First-principles data

RPBE//rev-vdW-DF2 run on dissociation step *Ru(C2H5)(CO) → *Ru(CO) + *C2H5 on the (0001) facet of Ru finished: Ea from the adsorbed reactant = 0.70 eV
r2SCAN+rVV10//rev-vdW-DF2 run on decomposition of adsorbed cyclo[CH2CH2CH2CHCHCH] to adsorbed 1,3-cyclohexadiene and adsorbed H on Rh(111), chd: 1,3-cyclohexadiene (remark: the same calculation in rev-vdW-DF2 missed its lab check; the slab's lower magnetic state isn't used) finished: Ea from the adsorbed reactant = 0.49 eV
rev-vdW-DF2 run on the reaction CH3Cl* → CH3* + Cl* on Mo(321) (remark: this method missed its lab check) finished: Ea from the adsorbed reactant = 0.18 eV, ETS − E(gas-phase reactant) = -0.70 eV
rev-vdW-DF2 run on bond scission of adsorbed BHCl that gives BCl* and H* on iridium (111) (remark: this method missed its lab check; the saddle is mainly another motion than the bond's breaking) finished: Ea from the adsorbed reactant = 0.13 eV
r2SCAN+rVV10//rev-vdW-DF2 run on surface reaction IrF5_ads → IrF4_ads + F_ads on IrAl(110), Al/Ir termination (remark: the same calculation in rev-vdW-DF2 missed its lab check) finished: Ea from the adsorbed reactant = 0.33 eV
optB88-vdW//rev-vdW-DF2 run on the reaction AlH3(N(CH3)3)* → AlH2(N(CH3)3)* + H* on Al/Ni-terminated NiAl(110) precovered with 1.8 (Cp) per nm², 1.64 nm² cell (remark: the same calculation in rev-vdW-DF2 missed its lab check on clean surfaces' barriers) finished: Ea from the adsorbed reactant = 0.20 eV, ETS − E(gas-phase reactant) = -1.59 eV
r2SCAN+rVV10//rev-vdW-DF2 run on reaction SiF2N(CH3)2* → N(CH3)2* + SiF2* on Si-terminated PtSi(011) (axes b < a < c) (remark: the same calculation in rev-vdW-DF2 missed its lab check) finished: Ea from the adsorbed reactant = 0.76 eV
r2SCAN+rVV10//rev-vdW-DF2 run on the reaction Ta(NH2)I3* → Ta(NH2)I2* + I* on N-terminated ε-TaN(10-11) (remark: the same calculation in rev-vdW-DF2 missed its lab check; further bonds break past the saddle) finished: Ea from the adsorbed reactant = 0.03 eV